DFT results

We ran HSE06 on a neutral arsenic monovacancy in Pd$_{8}$PtAs$_{2}$ (space group P$\bar{1}$) (supercell of 33 atoms) and found that its density of states within about 0.4 eV of the Fermi level is 0.493 states/eV per atom. We ran r²SCAN+rVV10 on AlNi$_{5}$S$_{2}$ (space group I4/mmm) and found that its density of states within about 0.4 eV of the Fermi level is 0.521 states/eV per atom. When delta-Ni$_{2}$Al$_{3}$ is calculated with HSE06, the density of states within about 0.4 eV of the Fermi level is 0.199 states/eV per atom. When Mo$_{5}$Nb$_{7}$ (space group Cmmm) is calculated with HISS, the density of states within about 0.4 eV of the Fermi level is 0.692 states/eV per atom. When W substituting for Sc (12-fold site) in Sc4PdIn3 (space group P4/mmm) (25% W) is calculated with LAK, the density of states within about 0.4 eV of the Fermi level is 0.893 states/eV per atom. When a neutral carbon monovacancy (site 4 of 4) in Al$_{2}$Ta$_{3}$Zr$_{3}$C$_{4}$ (space group P3m1) (supercell of 36 atoms) is calculated with r2SCAN, the density of states within about 0.4 eV of the Fermi level is 0.349 states/eV per atom. When Al substituting for Si (site 5 of 6) in Si3GeSn2 (space group P3m1) (1 in 18) is calculated with PBEsol, the density of states within about 0.4 eV of the Fermi level is 0.175 states/eV per atom. When a neutral S vacancy in Sc4As3S (space group Cmmm) (32-atom cell) is calculated with HSE06, the density of states within about 0.4 eV of the Fermi level is 0.230 states/eV per atom. When CrB$_{4}$ (chromium tetraboride) (space group Immm) is calculated with SOGGA11, the density of states within about 0.4 eV of the Fermi level is 0.160 states/eV per atom. We ran r2SCAN on VTaGe (space group P$\bar{6}$2m) and found that its density of states within about 0.4 eV of the Fermi level is 0.361 states/eV per atom, its spin polarisation near the Fermi level is -18.10 %, its shear modulus (Hill average) is 107.0 GPa, its Young's modulus (Hill average) is 270.8 GPa, its elastic constant C11 is 326.9 GPa and its elastic constant C12 is 124.9 GPa. We ran EV93 on a neutral Al vacancy (site 3 of 5) in Zn3GaAl12 (space group P4/mmm) (32-atom cell) and found that its density of states within about 0.4 eV of the Fermi level is 0.384 states/eV per atom. We ran HSE06 on a neutral tin interstitial in Sn$_{3}$Si$_{4}$ (space group C2/m) (supercell of 42 atoms) (remark: doubtful: the cell, or its vacuum, may be too small for this result) and found that its density of states within about 0.4 eV of the Fermi level is 0.102 states/eV per atom. We ran HSE06 on lead replacing zinc in tetragonal V$_{2}$ZnO$_{4}$ (1/4 substitution) (remark: not the ground state) and found that its density of states within about 0.4 eV of the Fermi level is 0.001 states/eV per atom, its net spin moment of the cell is 16 μB and its largest spin moment on one atom is 1.667 μB. When a neutral iron antisite on the phosphorus site in Fe$_{2}$ScCP (space group Cmcm) (supercell of 30 atoms) is calculated with LDA, the density of states within about 0.4 eV of the Fermi level is 0.628 states/eV per atom. We ran r²SCAN+rVV10 on BiNiLa (space group P6$_{3}$/mmc) and found that its density of states within about 0.4 eV of the Fermi level is 0.474 states/eV per atom. When Ti$_{2}$Se$_{3}$ (space group R$\bar{3}$) is calculated with WC, the density of states within about 0.4 eV of the Fermi level is 0.714 states/eV per atom. When GaFe$_{2}$Sr$_{3}$O$_{9}$ (space group P$\bar{3}$m1) is calculated with r²SCAN+rVV10, the density of states within about 0.4 eV of the Fermi level is 0.138 states/eV per atom, the spin polarisation near the Fermi level is 62.40 % and the largest spin moment on one atom is 2.958 μB. We ran MS-PBEl on a neutral palladium antisite on the magnesium site (site 1 of 3) in Pd$_{3}$Mg$_{2}$Sb (space group P$\bar{3}$m1) (supercell of 36 atoms) and found that its density of states within about 0.4 eV of the Fermi level is 0.376 states/eV per atom. We ran AM05 on Si4CGe3 (space group P-4m2) and found that its density of states within about 0.4 eV of the Fermi level is 0.092 states/eV per atom. We ran revTPSS on a neutral silicon monovacancy (site 5 of 5) in ordered RuGe$_{0.125}$Si$_{0.875}$ (space group P4/mmm) (supercell of 32 atoms) and found that its density of states within about 0.4 eV of the Fermi level is 0.287 states/eV per atom. We ran AM05 on InCu (space group P4/mmm) and found that its density of states within about 0.4 eV of the Fermi level is 0.339 states/eV per atom. When VNbTi$_{2}$Si$_{4}$ (space group Pmmm) is calculated with PBEsol, the density of states within about 0.4 eV of the Fermi level is 0.590 states/eV per atom. We ran HSE12s on arsenic replacing germanium (site 5 of 8) in ordered Sn$_{0.1875}$Si$_{0.3125}$Ge$_{0.5}$ (space group R3m) (1/24 substitution) and found that its density of states within about 0.4 eV of the Fermi level is 0.116 states/eV per atom. We ran HISS on cadmium replacing niobium in Au$_{2}$Nb (space group P6/mmm) (1/9 substitution) and found that its density of states within about 0.4 eV of the Fermi level is 0.299 states/eV per atom. When AgCuZn2 (space group I-4m2) is calculated with HISS, the density of states within about 0.4 eV of the Fermi level is 0.179 states/eV per atom. We ran HSE06 on Ir$_{2}$Ti$_{3}$Si$_{3}$ (space group Cmcm) and found that its density of states within about 0.4 eV of the Fermi level is 0.445 states/eV per atom. When Ga$_{8}$RuCo$_{5}$Fe$_{2}$ (space group I4/mmm) is calculated with r2SCAN, the density of states within about 0.4 eV of the Fermi level is 0.479 states/eV per atom, the largest spin moment on one atom is 2.693 μB and the energy of mixing from FeCo3Ga4 and FeRu3Ga4 in the P4/mmm structure is 3.433 meV/atom. We ran PBEsol on Mg$_{10}$LaBa$_{3}$Si$_{6}$ (space group I4mm) and found that its density of states within about 0.4 eV of the Fermi level is 0.373 states/eV per atom and its energy of mixing from La2Mg5Si3 and Ba2Mg5Si3 in the P4mm structure is 19.77 meV/atom. We ran PBEsol on Ni substituting for Co in MnCo2Al (space group Fm-3m) (6.25% Ni) and found that its density of states within about 0.4 eV of the Fermi level is 0.607 states/eV per atom, its spin polarisation near the Fermi level is 67.58 %, its net spin moment of the cell is 33.03 μB and its largest spin moment on one atom is 2.662 μB. We ran LDA on ruthenium replacing silicon in B20 nickel monosilicide (1/16 substitution) and found that its density of states within about 0.4 eV of the Fermi level is 0.371 states/eV per atom. When barium replacing strontium (4-fold site) in Ag$_{3}$Sr$_{5}$ (space group Fmmm) (1/20 substitution) is calculated with HSE06, the density of states within about 0.4 eV of the Fermi level is 0.613 states/eV per atom. We ran HSEsol on Zr5Ni4Al (space group P4/m) and found that its density of states within about 0.4 eV of the Fermi level is 0.492 states/eV per atom.